DFT-HSE06 run on wurtzite GaN in P63mc, Cd on Ga's site next to Li on Ga's site (remark: the host may rearrange around Cd_Ga–Li_Ga(+1)) finished: binding energy (positive if they attract) (Cd_Ga(0) + Li_Ga(+1) → Cd_Ga–Li_Ga(+1)) = 1.12 eV
DFT-r2SCAN run on L10 VRh(001) slab, top layer Rh, then V finished: work function = 4.46 eV
DFT-r2SCAN run on calcium ferrite-type magnesium aluminum oxide(001) slab, top layer O, then O and Mg finished: outer atoms move out from slab middle (O) = -0.18 Å
DFT-r2SCAN run on Y5Al in P4/mmm, (001) surface, ending in Y over Y and Y and, on the other side, ending in Y over Al finished: mean surface energy = 0.94 J/m², mean tensile surface stress averaged over directions = 1.1 N/m